[rVV10] trigonal sulphur [P3₂21], +0.75% uniaxial strain along [0001] (remark: doubtful: it relaxed to a cell whose proportions differ from the given one's by over 8%): lowest zone-center optical phonon frequency (negative if imaginary) = 14.99 cm-1
[PBEsol] monoclinic Na₂CaHfTe₄ [P2/m], at 4 GPa (remark: doubtful: differences from other cells or methods may come from unequal k-meshes, smearings or other settings): lowest zone-center optical phonon frequency (negative if imaginary) = 46.02 cm-1
[PET-OMat-S (machine-learned potential)] hexagonal CoCu₂ [P-62m]: lowest zone-center optical phonon frequency (negative if imaginary) = -40.43 cm-1
[HSE06] zinc silicate-III [Pnma]: lowest zone-center optical phonon frequency (negative if imaginary) = 70.13 cm-1
[r2SCAN+D3(BJ)] triclinic Sb₂SnSe₅ [P1], -2.4% biaxial strain in the (001) plane, other dimensions held: lowest zone-center optical phonon frequency (negative if imaginary) = 37.87 cm-1
[PBEsol] orthorhombic Ta₃MoC₄ [Pmmm]: lowest zone-center optical phonon frequency (negative if imaginary) = 74.47 cm-1
[PBEsol] trigonal Ta₂Nb₄C₃ [P-3m1]: lowest zone-center optical phonon frequency (negative if imaginary) = 53.60 cm-1, phonon-limited basal-plane resistivity at 300 K = 27.38 micro-ohm cm, phonon-limited resistivity along the c axis at 300 K = 25.40 micro-ohm cm, dimensionless electron–phonon coupling λel-ph = 0.286, mean free path of electrons at 300 K = 11.28 nm
[MEAM (force field)] rock-salt TiN [Fm-3m], -1% biaxial strain in the (111) plane: lowest zone-center optical phonon frequency (negative if imaginary) = 554.6 cm-1